We ran MACE-MPA-0 (machine-learned potential) on HfZr$_{2}$B$_{6}$ in P6/mmm (remark: without LO-TO splitting) and found that its top zone-centre optical mode is 739 1/cm.

When CsKS2 in Imm2 is calculated with GGA-PBEsol (remark: without LO-TO splitting), the top zone-centre optical mode is 481 1/cm.

We ran HSEsol on KLiCu2Br4 in I222 (remark: without LO-TO splitting) and found that its top zone-centre optical mode is 312 1/cm.

We ran r²SCAN on Cu$_{2}$GaPSe$_{4}$ in I$\bar{4}$2m (remark: without LO-TO splitting) and found that its top zone-centre optical mode is 245 1/cm.

We ran PET-MAD-S 1.6 (machine-learned potential) on La$_{7}$In in Fm$\bar{3}$m (remark: without LO-TO splitting) and found that its top zone-centre optical mode is 88 1/cm.

We ran PET-OMat-S (machine-learned potential) on Cr$_{7}$Ge in Pm$\bar{3}$ (remark: without LO-TO splitting) and found that its top zone-centre optical mode is 309 1/cm.

When NbRuRhCu in Pmmm is calculated with MACE-MPA-0 (machine-learned potential) (remark: without LO-TO splitting), the top zone-centre optical mode is 229 1/cm.

When Ba$_{3}$SrTa$_{2}$O$_{9}$ in P$\bar{3}$m1 (+2.4% (10$\bar{1}$0) biaxial strain, out-of-plane dimension fixed) is calculated with r²SCAN (remark: without LO-TO splitting), the top zone-centre optical mode is 811 1/cm.